[r2SCAN] Ge atom at the [12̄10]-axis symmetric tilt grain boundary on the (101̄1) plane of hcp Ru, Γ = 1/0.66 atoms/nm² (remark: not checked against measurements): solute energy at the fracture surface, left in place after cleavage, relative to substitutional solution in bulk Ru (negative = segregates) = -1.98 eV